Formula; Space group; Theory; Result
WTa2Ru5; Fmm2; r²SCAN; "density 14.63 g/cm3; average nearest-neighbor distance 2.638 Å; length of lattice vector a 5.758 Å; cell length b 8.886 Å; length of lattice vector c 9.324 Å; average of the 12 shortest interatomic distances from the Ta site 2.780 Å"
PtRhCu2 intermetallic; #65; r²SCAN; "density 13.43 g/cm3; average nearest-neighbor distance 2.621 Å; length of lattice vector a 5.445 Å; cell length b 7.148 Å; length of lattice vector c 2.700 Å; average of the 12 shortest interatomic distances from the Rh site 2.651 Å"
Au2AgAl intermetallic; #71; GGA-PBEsol; "density 13.42 g/cm3; average nearest-neighbor distance 2.714 Å; length of lattice vector a 3.808 Å; cell length b 4.246 Å; length of lattice vector c 8.092 Å; average of the 12 shortest interatomic distances from the Al site 2.854 Å"
Ta3Cr intermetallic; #223; r²SCAN; "density 14.43 g/cm3; average nearest-neighbor distance 2.653 Å; length of lattice vector a 5.154 Å; average of the 14 shortest interatomic distances from the Ta site 2.995 Å"